First-principles data

Compound; System; Functional; Remark; Mean initial-state ΔEB(O 1s) of the 12 atoms bonded to 1 In, 1 Ga and 2 Zn (vs. mean of all O) [eV]; Initial-state ΔBE(O 1s), avg. of the 3 atoms bonded to 1 In + 2 Zn vs. avg. of all O [eV]
a-InGaZnO₄ model prepared by cooling at 270 K/ps; 96 O atoms, defect-free, melt-quenched sample 2; r2SCAN; "not checked against measurements; a learned potential made the glass"; 0.27; -0.40